DFT results

At the r²SCAN level, τ1-Fe3Al3Si2 shows an avg. Bader charge (Fe) of -1.60 e, an avg. Bader charge (Al) of 1.73 e and an avg. Bader charge (Si) of -0.20 e. At the r²SCAN level, Ce2OsN3 (Immm) shows an avg. Bader charge (Ce) of 1.89 e, an avg. Bader charge (Os) of 0.74 e and an avg. Bader charge (N) of -1.50 e. At the r2SCAN+rVV10 level, Y6Se5 (C2/m) shows an avg. Bader charge (Y) of 1.44 e and an avg. Bader charge (Se) of -1.73 e. According to r²SCAN, Nb3CoC (Cmcm) has an avg. Bader charge (Nb) of 1.09 e, an avg. Bader charge (Co) of -1.33 e and an avg. Bader charge (C) of -1.93 e. At the r²SCAN level, Sc5Sn (Cmmm) shows an avg. Bader charge (Sn) of -2.40 e. At the r2SCAN+rVV10 level, C6H8FNO2 (P2_12_12_1) shows an avg. Bader charge (C) of 0.48 e, an avg. Bader charge (H) of 0.12 e, an avg. Bader charge (O) of -1.09 e, an avg. Bader charge (N) of -1.00 e and an avg. Bader charge (F) of -0.68 e. At the r²SCAN level, VRh5Ir6 (Immm) shows an avg. Bader charge (V) of 1.37 e, an avg. Bader charge (Rh) of 0.04 e and an avg. Bader charge (Ir) of -0.26 e. At the r2SCAN+rVV10 level, C4H3KN2O4 (C2/c) shows an avg. Bader charge (K) of 0.90 e, an avg. Bader charge (C) of 0.69 e, an avg. Bader charge (O) of -0.96 e, an avg. Bader charge (N) of -0.02 e and an avg. Bader charge (H) of 0.07 e.